Computed values

According to HSE, cubic perovskite BaNbO₃ (Pm3̄m) (biaxially strained by -0.5% in the (111) plane) has a theoretical bandgap of 0.00 eV.

At the GGA-PBEsol level, PdTl₂F₆ (palladium thallium fluoride) (P3̄m1) (remark: without LO-TO splitting) shows an ω_max(Γ) of 550 cm-1.

According to r²SCAN-L, intermetallic WCu₃ (Fm3̄m) (biaxially strained by -3.6% in the (001) plane) has a Fermi velocity averaged over the Fermi surface of 3.340 10⁵ m/s, a strain-induced change in total energy of 1.503 meV atom⁻¹ and a half-trace of the in-plane stress tensor (compression negative) of 0.073 GPa.

At the GGA-PBEsol level, Cd₅HgS₃Se₃ (P3m1) (remark: doubtful: the gap is so narrow that the bands may be inverted) shows an electron effective mass m* of 0.05 m₀.

According to rev-vdW-DF2, ZrW2PtS8 (P3m1) has a formation energy from the elements of -0.81 eV per atom.

According to optPBE-vdW, Ni₅CuSb₂ (nickel copper antimonide) (R3̄m) (R3̄m-type order, 100% pairs of dissimilar atoms) has a theoretical bandgap of 0.00 eV.

At the GGA-PBEsol level, Ir₂Sb₅O₁₂ (C2/m) shows a formation energy from the elements of -1.15 eV per atom.

At the LDA level, SrMg₂Ir₄Si₄ (strontium magnesium iridium silicide) (I4̄2m) (remark: doubtful: it includes the strain energy of another functional's geometry) shows a formation energy from the elements of -0.71 eV per atom.